pristine Ir(111), surface Ir atom (bonded to 9 Ir, and to C of the adsorbate; 0.1 Å above the adsorbate-free surface's top heavy atom; one of 4 alike) beside intact adsorbed hexafluorobutadiene, areal coverage of 0.98 per square nanometer; r2SCAN on r2SCAN+rVV10 geometries; atoms-in-molecules (AIM) charge on Ir in the ground state: 0.06 e; final-state partial charge on Ir from Bader analysis, including the charge of the core hole: -0.11 e